Q: What does PET-OMat-S (machine-learned potential) give for the (010) surface of CoFe [Cmmm] (6.0 Å film)?
A: The E_surf is 2.31 J m-2.

Q: What does DFT (PBE) give for the (11-20) facet of PbSe2Ta [P-6m2, No. 187] (5.1 Å thin film) (remark: doubtful: it includes the strain energy of another functional's geometry)?
A: The E_surf is 0.83 J m-2.

Task: estimate the DFT (PBEsol) result for the (111) facet of Al [Fm-3m, No. 225] (7.0 Å thin film).
Answer: E_surf 0.93 J m-2
Experiment gives Al (Fm-3m) a mean surface energy of 1.08 J/m² (at the melting point).

Task: estimate the SevenNet-0 (machine-learned potential) result for the (0001) surface of hcp Ag [P63/mmc] (14.4 Å film).
Answer: E_surf 0.72 J m-2
In experiments on Ag (Fm-3m), the mean surface energy is 1.14 J/m² (crystal-vapour).

Q: What does DFT (PBE) give for the (100) facet of Na3O4V [I-42m, No. 121] (7.5 Å thin film) (remark: doubtful: it includes the strain energy of another functional's geometry)?
A: The E_surf is 0.83 J m-2.

Q: What does PET-OMAD-S (machine-learned potential) give for the (110) surface of gamma-TiAl [P4/mmm] (14.0 Å film)?
A: The E_surf is 1.79 J m-2.

Q: What does DFT (PBEsol) give for the (11-20) facet of LaO6Y3 [P3m1, No. 156] (3.7 Å thin film)?
A: The E_surf is 1.13 J m-2.

Task: estimate the rSCAN result for the (001) facet of monoclinic O2Zr [P2_1/c, No. 14] (10.6 Å thin film) (remark: doubtful: it includes the strain energy of another functional's geometry).
Answer: E_surf 1.58 J m-2
When O2Zr (monoclinic, P21/c) is measured, the mean surface energy is 1.9 J/m² (surface enthalpy, derived from calorimetric data).